B2 IrAl in Pm-3m, under 10 GPa pressure by PBE => incompressibility 275 GPa
calcite LuBO3 by PET-OMAD-S (machine-learned potential) => incompressibility 110 GPa
antiperovskite La3InN in Pm-3m by PBEsol => incompressibility 72 GPa
CaCl2-type CaBr2 by PBEsol => incompressibility 21 GPa
ScCdGe in P63mc by PBEsol => incompressibility 82 GPa
AlMo3 in P4/mmm by EAM (force field) (remark: doubtful: it relaxed to a cell whose proportions differ from the given one's by over 8%) => incompressibility 176 GPa
ScInYN3 in P3m1 by SevenNet-0 (machine-learned potential) => incompressibility 151 GPa
WRuN in P4/nmm by PET-OMAD-S (machine-learned potential) => incompressibility 326 GPa